DFT results

LAK on r2SCAN geometries run on amorphous In-Zn-O with In:Zn = 1:5, Zn atom (bonded to 4 O; 3.52 Å from the defect) at an O vacancy holding one H (charge -1; as H on metal; the missing O was bonded to 3 In; nearest metals In at 2.1 Å, In at 2.1 Å, In at 2.3 Å, In at 3.5 Å and Zn at 3.5 Å) (remark: such values missed their lab check; a learned potential made the glass; it may ionize in a larger cell; metals trap two of the electrons, and in HSE06 such forms are almost never as stable as charge +1) finished: zinc-67 quadrupolar coupling C_Q = 24.1 MHz
DD-PBE0 on HSE06 geometries run on m-zirconia, Hᵢ–Oᵢ pair, charge 0, spin 1/2, about C1 symmetry, nucleus: Zr with 7 O at 2.04 to 2.30 Å, 2.22 Å from the atom with the most spin (remark: this charge is never the stable one; the isotropic part is numerically unsure by about 3 MHz; the isotropic part lacks core polarization) finished: ⁹¹Zr isotropic hyperfine coupling constant = 7.17 MHz
transition-state theory with Eckart tunneling on PBE0-D3(BJ)//ωB97X-D3(BJ) run on gas-phase reaction Si(CH3)3(NHSi(CH3)3) + SiCl(OSiH3)3 → SiCl(CH3)3 + Si(CH3)3(NHSi(OSiH3)3), second reactant: a molecular model of a chloride; surface modeled: silica (remark: not checked against measurements; part of the path wasn't followed, so the barrier may be higher) finished: log10(k∞/cm³ molecule⁻¹ s⁻¹) at 100 °C = -30.1, log10(k∞/cm³ molecule⁻¹ s⁻¹) at 200 °C = -27.8, log10(k∞/cm³ molecule⁻¹ s⁻¹) at 300 °C = -26.2, log10(k∞/cm³ molecule⁻¹ s⁻¹) at 400 °C = -25.1
harmonic transition-state theory on RPBE//rev-vdW-DF2 run on Mo(PF₂)₂(PF₃)₂* fragmentation step giving Mo(PF₂)(PF₃)₂* + PF₂* on an Mo(110) slab (remark: an earlier saddle may be higher) finished: log10 of the forward rate constant in s⁻¹ at 200 °C = 6.5, log10 of the forward rate constant in s⁻¹ at 300 °C = 7.6, log10 of the forward rate constant in s⁻¹ at 400 °C = 8.3, log10 of the backward rate constant in site⁻¹ s⁻¹ at 300 °C and unit coverages = 7.9